First-principles data

r2SCAN run on dysprosium nickel boride (DyNi4B) (P6/mmm), (20-21) face, no spin finished: specific surface energy = 2.2 J/m^2
r2SCAN run on LiAlW4Si7N16 (R3m) finished: bulk elastic modulus = 123 GPa